Within RPBE//r2SCAN+rVV10, the ligand transfer F* + CCl4 → Cl* + CFCl3, which hands Cl to a top Si atom (originally bonded to 3 O and 1 F) on SiO2(101) (α-cristobalite) with 4.9 F nm⁻² (surface area of 1.63 nm² per cell) (remark: r2SCAN+rVV10 missed its lab check on barriers; the saddle may be that of another motion) is found to have a forward activation barrier starting from the adsorbed reactant of 2.52 eV, a TS energy relative to separated reactants of 2.78 eV, an activation energy of the reverse reaction, measured from the adsorbed products of 2.25 eV and an overall activation barrier including product desorption (maximum energy increase from any state to a subsequent one) of 2.78 eV. Within HSE06-D3(BJ)//r2SCAN+rVV10 with a CCSD(T) cluster correction, the etch step (*N)3SiF + HF(g) + H2O(g) → (*N)2SiF2 + *NH + H2O(g) (HF breaking the Si-N back bond, with H2O as the proton's relay) on amorphous Si3N4 with 4.3 NH2 and 4.3 NH per nm² (at the Si that starts bonded to F at 1.61, N at 1.74, N at 1.74 and N at 1.75 Å, whose 1.74 Å bond breaks, 1.16 nm² cell) (remark: r2SCAN+rVV10 missed its lab check on barriers; a higher saddle may lie on the way; a lower path may exist; its edge-sharing tetrahedra may be unusually reactive; one patch of a glass that a learned potential made; one site of one small amorphous model; the surface is metastable, as it has a lower form) is found to have an E(TS) − E(adsorbed reactants) of 2.36 eV. Within RPBE//r2SCAN+rVV10, the etch step (*Ge)2(*GeH)GeCl + HF(g) → (*Ge)2GeClF + *GeH2 (HF breaking the Ge-Ge dimer bond) on Ge(100)-(2×1), with one H on each dimer atom (1.28 nm² cell) (remark: r2SCAN+rVV10 missed its lab check on barriers) is found to have an E(TS) − E(adsorbed reactants) of 1.59 eV, a barrier height relative to the separated reactants of 1.48 eV and a reverse activation barrier of 1.38 eV. Within r2SCAN+rVV10, the etch step (*Si)2(*SiH)SiH + HCl(g) → (*Si)2SiHCl + *SiH2 (HCl breaking the Si-Si dimer bond; biaxially strained by +2%) on Si(100)-2×1 with the dangling bond of every dimer atom saturated by one H (simulation cell of 1.23 nm²) (remark: this method missed its lab check on barriers) is found to have an E(TS) − E(adsorbed reactants) of 1.37 eV and a ΔE‡_overall (maximum of Ej − Ei with state j after state i) of 1.37 eV. The ligand transfer F* + Zn(C2H5)2 → C2H5* + ZnF(C2H5), which hands C2H5 to a top Al atom (originally bonded to 2 O and 2 F) on fluorinated α-Al2O3(0001), θ(F) = 10.2 nm⁻² (surface area of 1.37 nm² per cell) was studied in ωB97M-V//r2SCAN+rVV10 (remark: r2SCAN+rVV10 missed its lab check on barriers; the starting site has a lower form), where its forward activation barrier starting from the adsorbed reactant equals 0.04 eV, its TS energy relative to separated reactants equals -0.70 eV and its activation energy of the reverse reaction, measured from the adsorbed products equals 0.08 eV.